{"formula": "calcium zinc silicide Ca₆Zn₅Si", "sg": "Cmmm, orthorhombic", "xc": "DFT (r2SCAN)", "electrons per atom (filled shells, Zn 3d)": 10, "band centre from the Fermi level (filled shells, Zn 3d) [eV]": -7.23, "electrons per atom (filled shells, Si 3p)": 4.2, "band centre from the Fermi level (filled shells, Si 3p) [eV]": -1.63}
{"formula": "Sc2FeSn6", "sg": "Cmmm", "xc": "DFT (r2SCAN)", "electrons per atom (filled shells, Sn 5p)": 2.8, "band centre from the Fermi level (filled shells, Sn 5p) [eV]": -3.21}
{"formula": "strontium palladium germanide Sr₂PdGe₃", "sg": "Fmmm, orthorhombic", "xc": "DFT (r2SCAN)", "electrons per atom (filled shells, Pd 4d)": 9.5, "band centre from the Fermi level (filled shells, Pd 4d) [eV]": -2.99, "electrons per atom (filled shells, Ge 4s)": 1.5, "band centre from the Fermi level (filled shells, Ge 4s) [eV]": -8.48, "electrons per atom (filled shells, Ge 4p)": 3.2, "band centre from the Fermi level (filled shells, Ge 4p) [eV]": -2.49}
{"formula": "Mg5In5Sn2", "sg": "C2/m", "xc": "DFT (r2SCAN)", "electrons per atom (filled shells, In 5s)": 1.4, "band centre from the Fermi level (filled shells, In 5s) [eV]": -5.09, "electrons per atom (filled shells, In 5p)": 2.4, "band centre from the Fermi level (filled shells, In 5p) [eV]": -3.34, "electrons per atom (filled shells, Sn 5s)": 1.7, "band centre from the Fermi level (filled shells, Sn 5s) [eV]": -7.00}
{"formula": "Sr₃In₇Ga₄ intermetallic", "sg": "C2/m, monoclinic", "xc": "DFT (r2SCAN)", "electrons per atom (filled shells, In 5s)": 1.2, "band centre from the Fermi level (filled shells, In 5s) [eV]": -5.37, "electrons per atom (filled shells, In 5p)": 2.1, "band centre from the Fermi level (filled shells, In 5p) [eV]": -3.14, "electrons per atom (filled shells, Ga 4s)": 1.2, "band centre from the Fermi level (filled shells, Ga 4s) [eV]": -6.24}
{"formula": "strontium calcium tin telluride SrCa₂Sn₃Te₆", "sg": "C2/m, monoclinic", "xc": "r2SCAN+rVV10", "electrons per atom (filled shells, Sn 5s)": 1.9, "band centre from the valence band top (filled shells, Sn 5s) [eV]": -5.92, "electrons per atom (filled shells, Sn 5p)": 1.8, "electrons per atom (filled shells, Te 5s)": 1.8, "band centre from the valence band top (filled shells, Te 5s) [eV]": -11.05, "electrons per atom (filled shells, Te 5p)": 4.9}
{"formula": "UScTc2", "sg": "P4/mmm", "xc": "DFT (r2SCAN)", "electrons per atom (filled shells, Tc 4d)": 6.1, "band centre from the Fermi level (filled shells, Tc 4d) [eV]": -2.25}
{"formula": "Ba₂LaRh₉ intermetallic", "sg": "R-3m, rhombohedral", "xc": "DFT (r2SCAN)", "electrons per atom (filled shells, Rh 4d)": 8.3, "band centre from the Fermi level (filled shells, Rh 4d) [eV]": -2.20}
{"formula": "Ca₃MgAg₂ intermetallic", "sg": "P4/mmm, tetragonal", "xc": "DFT (r2SCAN)", "electrons per atom (filled shells, Ag 4d)": 9.9, "band centre from the Fermi level (filled shells, Ag 4d) [eV]": -4.97}
{"formula": "cesium potassium silver arsenide Cs₂KAg₃As₂", "sg": "R-3m, rhombohedral", "xc": "r2SCAN+rVV10", "electrons per atom (filled shells, Cs 5p)": 6.0, "band centre from the valence band top (filled shells, Cs 5p) [eV]": -8.79, "electrons per atom (filled shells, K 3p)": 6.0, "band centre from the valence band top (filled shells, K 3p) [eV]": -15.25, "electrons per atom (filled shells, Ag 4d)": 9.8, "band centre from the valence band top (filled shells, Ag 4d) [eV]": -3.78}
{"formula": "Ti₂Ni₉In intermetallic", "sg": "P4/mmm, tetragonal", "xc": "DFT (r2SCAN)", "electrons per atom (filled shells, In 5p)": 2.5, "band centre from the Fermi level (filled shells, In 5p) [eV]": -4.07}
{"formula": "SrMnO₃ (strontium manganite)", "sg": "Pm-3m, cubic", "xc": "r2SCAN+U", "electrons per atom (filled shells, Mn 3d)": 4.8, "band centre from the valence band top (filled shells, Mn 3d) [eV]": -4.38, "electrons per atom (filled shells, O 2p)": 5.1, "band centre from the valence band top (filled shells, O 2p) [eV]": -2.49}
{"formula": "LaPtGa", "sg": "P63/mmc", "xc": "DFT (r2SCAN)", "electrons per atom (filled shells, La 5d)": 2.0, "band centre from the Fermi level (filled shells, La 5d) [eV]": -2.70, "electrons per atom (filled shells, La 4f)": 0.2, "band centre from the Fermi level (filled shells, La 4f) [eV]": -1.99, "electrons per atom (filled shells, Pt 5d)": 8.9, "band centre from the Fermi level (filled shells, Pt 5d) [eV]": -3.45}
{"formula": "Ga₂Te₂S", "sg": "Imm2, orthorhombic", "xc": "r2SCAN+rVV10", "electrons per atom (filled shells, Ga 4s)": 1.1, "band centre from the valence band top (filled shells, Ga 4s) [eV]": -7.01, "electrons per atom (filled shells, Ga 4p)": 1.8, "electrons per atom (filled shells, Te 5s)": 1.7, "band centre from the valence band top (filled shells, Te 5s) [eV]": -10.78, "electrons per atom (filled shells, Te 5p)": 4.2}
{"formula": "C₁₇H₂₀N₂O", "sg": "P1, triclinic", "xc": "r2SCAN+rVV10", "electrons per atom (filled shells, C 2p)": 2.8, "band centre from the valence band top (filled shells, C 2p) [eV]": -4.87, "electrons per atom (filled shells, H 1s)": 0.7, "band centre from the valence band top (filled shells, H 1s) [eV]": -5.42, "electrons per atom (filled shells, O 2p)": 4.7, "band centre from the valence band top (filled shells, O 2p) [eV]": -3.13}
{"formula": "Y₆Pt₂In intermetallic", "sg": "Immm, orthorhombic", "xc": "DFT (r2SCAN)", "electrons per atom (filled shells, In 5p)": 2.6, "band centre from the Fermi level (filled shells, In 5p) [eV]": -1.76}
{"formula": "thallium neodymium promethium sulfide Tl₃NdPm₂S₆", "sg": "C2/m, monoclinic", "xc": "r2SCAN+rVV10", "electrons per atom (filled shells, Tl 6s)": 1.9, "band centre from the valence band top (filled shells, Tl 6s) [eV]": -4.48, "electrons per atom (filled shells, Tl 6p)": 0.9, "electrons per atom (filled shells, Nd 5d)": 1.8, "electrons per atom (filled shells, Pm 5d)": 1.8, "electrons per atom (filled shells, S 3p)": 4.7}
{"formula": "silver indium zirconium sulfide AgInZrS₄", "sg": "Imma, orthorhombic", "xc": "DFT (r2SCAN)", "electrons per atom (filled shells, Ag 4d)": 9.8, "band centre from the valence band top (filled shells, Ag 4d) [eV]": -2.89, "electrons per atom (filled shells, In 5s)": 0.9, "band centre from the valence band top (filled shells, In 5s) [eV]": -6.27, "electrons per atom (filled shells, In 5p)": 1.5, "electrons per atom (filled shells, Zr 4d)": 2.5}
{"formula": "MnPd5Cu2", "sg": "I4/mmm", "xc": "DFT (r2SCAN)", "electrons per atom (filled shells, Mn 3d)": 5.4, "band centre from the Fermi level (filled shells, Mn 3d) [eV]": -3.13, "electrons per atom (filled shells, Pd 4d)": 9.4, "band centre from the Fermi level (filled shells, Pd 4d) [eV]": -2.74, "electrons per atom (filled shells, Cu 3d)": 9.8, "band centre from the Fermi level (filled shells, Cu 3d) [eV]": -2.28}
{"formula": "La₂AuAl intermetallic", "sg": "P2₁/m, monoclinic", "xc": "DFT (r2SCAN)", "electrons per atom (filled shells, Al 3p)": 2.3, "band centre from the Fermi level (filled shells, Al 3p) [eV]": -1.76}
{"formula": "Zr₃O₃N₂", "sg": "Cm, monoclinic", "xc": "DFT (r2SCAN)", "electrons per atom (filled shells, Zr 4d)": 1.9, "band centre from the valence band top (filled shells, Zr 4d) [eV]": -3.31, "electrons per atom (filled shells, O 2p)": 4.9, "band centre from the valence band top (filled shells, O 2p) [eV]": -3.41, "electrons per atom (filled shells, N 2p)": 4.2, "band centre from the valence band top (filled shells, N 2p) [eV]": -1.72}
{"formula": "ytterbium copper germanide YbCuGe", "sg": "P6₃/mmc, hexagonal", "xc": "DFT (r2SCAN)", "electrons per atom (filled shells, Yb 5d)": 2.0, "band centre from the Fermi level (filled shells, Yb 5d) [eV]": -3.40, "electrons per atom (filled shells, Yb 4f)": 13.6, "band centre from the Fermi level (filled shells, Yb 4f) [eV]": -0.73, "electrons per atom (filled shells, Cu 3d)": 9.7, "band centre from the Fermi level (filled shells, Cu 3d) [eV]": -3.15}
{"formula": "La₂Cu₂AsO₂Se", "sg": "P4mm, tetragonal", "xc": "DFT (r2SCAN)", "electrons per atom (filled shells, La 5d)": 1.3, "band centre from the Fermi level (filled shells, La 5d) [eV]": -3.89, "electrons per atom (filled shells, La 4f)": 0.2, "band centre from the Fermi level (filled shells, La 4f) [eV]": -2.92, "electrons per atom (filled shells, Cu 3d)": 9.7, "band centre from the Fermi level (filled shells, Cu 3d) [eV]": -2.59}
{"formula": "LaNiF7", "sg": "P21/c", "xc": "r2SCAN+U", "electrons per atom (filled shells, F 2p)": 5.5, "band centre from the valence band top (filled shells, F 2p) [eV]": -1.52}